Simulation summary

With r²SCAN+SOC, we obtain for tetragonal Y2Cu4As5 [No. 139] (uniaxial strain ∥ [110]: +1.6%) a volume of 17.9 Å³ per atom.
With PBEsol, we obtain for tetragonal Y2NiAl4Ge2 [No. 139] a volume of 18.0 Å³ per atom.
Calculations on tetragonal UPd5Al2 [No. 139] (+0.75% (110) biaxial strain) with MACE-MPA-0 (machine-learned potential) yield a volume of 16.2 Å³ per atom.
Calculations on CaMgZr2O6 [Pmn21] with PBEsol yield a volume of 12.1 Å³ per atom.